A two-dimensional (2D) nanosheet of orthorhombic BiSbSe3 [Pmn21, #31] (1 layer) was studied in r²SCAN+D3(BJ) (remark: doubtful), where its electron affinity χ equals 4.3 eV.
rhombohedral RhPd3As8 [R-3, #148] was studied in DFT (PBEsol), where its density of states within about 0.4 eV of the Fermi energy equals 0.309 states/eV per atom.
monoclinic Ba2C2Br [C2/c, #15] was studied in DFT-LDA (remark: doubtful: it includes the strain energy of another functional's geometry), where its formation energy from the elements equals -0.7 eV per atom.
Within DFT (r2SCAN), the neutral point defect Zn_W in cubic WZn6 [Fm-3m, #225] (28-atom cell) (remark: doubtful) is found to have a density of states within about 0.4 eV of the Fermi energy of 0.371 states/eV per atom.
Within DFT (PBEsol), the (001) facet of tetragonal manganese disilicide (MnSi2) [I4/mmm, #139] (14.6 Å film) is found to have a mean nearest-neighbour (NN) spacing of 2.422 Å, a film thickness measured between the outermost atomic centers of 13.61 Å and a minimum interatomic distance of 2.384 Å.
The point defect As_S (site 2 of 5) in monoclinic NbW2S5Te [Cm, #8] (20% As) was studied in HSEsol, where its density of states within about 0.4 eV of the Fermi energy equals 0.348 states/eV per atom.
tetragonal perovskite strontium hafnium oxide was studied in DFT (r2SCAN), where its cell parameter a equals 5.733 Å and its c equals 8.267 Å.
tetragonal RuCoNiAl [I-4m2, #119] was studied in HISS, where its density of states within about 0.4 eV of the Fermi energy equals 0.253 states/eV per atom, its spin polarization P close to the Fermi level equals -14.11 % and its maximum spin magnetic moment on a single atom equals 2.284 μ_B.
orthorhombic W2Ru5Co [Amm2, #38] was studied in rSCAN, where its density of states within about 0.4 eV of the Fermi energy equals 0.882 states/eV per atom.
monoclinic Ti9Ta2Pd16 [Cm, #8] (close pair) was studied in hybrid DFT (HSE06), where its density of states within about 0.4 eV of the Fermi energy equals 0.521 states/eV per atom.
Within TASK, As substituting for Al in B2 CoAl [Pm-3m] (6.25% As) is found to have a density of states within about 0.4 eV of the Fermi energy of 0.385 states/eV per atom, a spin polarization P close to the Fermi level of 48.25 %, a total spin magnetic moment of the cell of 4.648 μ_B and a maximum spin magnetic moment on a single atom of 0.413 μ_B.
Within DFT (PBEsol), the point defect In_Sb in tetragonal CaPt7Sb2P2 [I4/mmm, #139] (1 in 4) is found to have an energy of substitution of 0.2 eV.
The (110) surface of AuGeP2 [I-42d] (3.9 Å film) was studied in r²SCAN+SOC, where its density of states within about 0.2 eV of the Fermi energy equals 0.642 states/eV per atom.
Within MACE-MPA-0 (machine-learned potential), CuAgB2S4 [I-4] is found to have a transverse sound velocity v_t of the polycrystalline aggregate of 2.747 km/s and a Debye temperature from elastic constants of 370.4 K.
The point defect Zn_Mg in tetragonal MgSc2Ni [P4/mmm, #123] (1 in 8) was studied in r²SCAN+SOC, where its density of states within about 0.4 eV of the Fermi energy equals 0.702 states/eV per atom.
The (11-20) surface of δ-Pd2Al3 [P-3m1] (4.2 Å film) was studied in hybrid DFT (HSE06) (remark: doubtful: it includes the strain energy of another functional's geometry), where its surface formation energy equals 1.5 J/m².